First-principles data

- formation of HiPr-amd* and HCOO* from iPr-amd* and HCOOH* on the Co(0001) facet, HiPr-amd: N,N'-diisopropylacetamidine, iPr-amd: N,N'-diisopropylacetamidinate: rev-vdW-DF2 (remark: not checked against measurements) reaction energy at infinite separation of the adsorbed species -0.49 eV
- the reaction Ru(dmpd)2* + H* → Ru(dmpd)* + Hdmpd* on Ru(10-11), Hdmpd: 2,4-dimethyl-1,3-pentadiene, dmpd: 2,4-dimethylpentadienyl: optB88-vdW//rev-vdW-DF2 (remark: this method puts whole depositions too far uphill) reaction energy at infinite separation of the adsorbed species -3.22 eV
- adsorbate-free TiN(111) ending in a top layer of Ti, etch step Cl2(g) → 2 Cl (each on 3 Ti) (Cl2 breaking its Cl-Cl bond), 0.93 nm² cell: RPBE//r²SCAN+rVV10 (remark: not checked against measurements; its electronic state is in doubt; r2SCAN+rVV10's magnetism here may be an artefact) product energy with respect to the separated reactants -6.66 eV
- the reaction AlCl* → Al* + Cl* on Al-terminated D023-ZrAl3(110): RPBE//rev-vdW-DF2 (remark: this method puts whole depositions too far uphill) reaction energy at infinite separation of the adsorbed species -0.24 eV
- N$_{2}$H$_{4}$(a) → NH$_{2}$NH(a) + H(a) on the Ir(211) surface with a preadsorbed fluorine density of 12.8 atoms/nm², 1.09 nm² cell: RPBE//rev-vdW-DF2 (remark: not checked against measurements; the layer rearranges into a higher form than its reference, and a lower one may exist) reaction energy at infinite separation of the adsorbed species 0.75 eV
- cleavage of the N,N'-dimethylacetamidinate ligand from adsorbed AlH$_{2}$(Me-amd) on Al/Ru-terminated RuAl(110) (both fragments remaining adsorbed), Me-amd: N,N'-dimethylacetamidinate: RPBE//rev-vdW-DF2 (remark: this method puts whole depositions too far uphill) reaction energy at infinite separation of the adsorbed species 1.43 eV
- the reaction Al(C2H5)Cl2* → Al(C2H5)Cl* + Cl* on Al/Cu-terminated θ-CuAl2(101): optB88-vdW//rev-vdW-DF2 (remark: this method puts whole depositions too far uphill) reaction energy at infinite separation of the adsorbed species 0.09 eV
- dissociation of adsorbed cyclo[CCCHCHCHCH] into adsorbed cyclo[CCCCHCHCH] and adsorbed H on the Si/Ti-terminated C54-TiSi$_{2}$(131) slab (axis convention a < b < c): RPBE//rev-vdW-DF2 (remark: not checked against measurements) reaction energy at infinite separation of the adsorbed species 0.71 eV
- splitting of Ni(CO)$_{4}$* into Ni(CO)$_{3}$* + CO* on the mixed aluminum/nickel-terminated NiAl(110) surface: optB88-vdW//rev-vdW-DF2 (remark: this method puts whole depositions too far uphill) reaction energy at infinite separation of the adsorbed species -0.40 eV
- adsorbed SiClN(CH$_{3}$)$_{2}$ splitting into adsorbed N(CH$_{3}$)$_{2}$ and SiCl on tetragonal MoSi$_{2}$(110) with Mo/Si termination: RPBE//rev-vdW-DF2 (remark: not checked against measurements) reaction energy at infinite separation of the adsorbed species 0.22 eV
- fragmentation of adsorbed SiBr$_{2}$CH$_{3}$ into CH$_{3}$ and SiBr$_{2}$ adspecies on Si-terminated Mo$_{5}$Si$_{3}$(110): optB88-vdW//rev-vdW-DF2 (remark: not checked against measurements) reaction energy at infinite separation of the adsorbed species -0.14 eV
- elementary step cyclo[C(CH$_{3}$)(SiI)CHCHCHCH]* → cyclo[C(CH$_{3}$)(Si)CHCHCHCH]* + I* on Si-terminated HfSi (210), axes b < c < a: rev-vdW-DF2 (remark: not checked against measurements) reaction energy at infinite separation of the adsorbed species 0.17 eV
- Hf(NH$_{3}$)Br* → Hf(NH$_{3}$)* + Br* on Hf/N-terminated HfN(100): rev-vdW-DF2 (remark: this method puts whole depositions too far uphill) reaction energy at infinite separation of the adsorbed species 0.61 eV
- bimolecular surface step between Rh(acac)* and H* on Rh(100) that yields Rh* + Hacac*, Hacac: acetylacetone (enol), acac: acetylacetonate: r²SCAN+rVV10//rev-vdW-DF2 (remark: this method puts whole depositions too far uphill) reaction energy at infinite separation of the adsorbed species 0.17 eV
- the reaction Al(EtCp)I* → AlI* + (EtCp)* on Al-terminated Ni2Al3(10-11): RPBE//rev-vdW-DF2 (remark: this method puts whole depositions too far uphill) reaction energy at infinite separation of the adsorbed species -0.81 eV
- Ge(111) terminated with one H per outermost Ge atom, etch step (*Ge)SiHCl2 + H(g) → *Ge• + SiH2Cl2(g) (H• breaking the last Si-Ge back bond, from the Si side), 1.25 nm² cell: HSE06-D3(BJ)//r²SCAN+rVV10 (remark: not checked against measurements; its electronic state is in doubt) reaction energy from the separated reactants to the separated products -0.57 eV, ΔE from separated reactants to adsorbed products, prior to desorption -0.94 eV, desorption energy of the product molecule 0.37 eV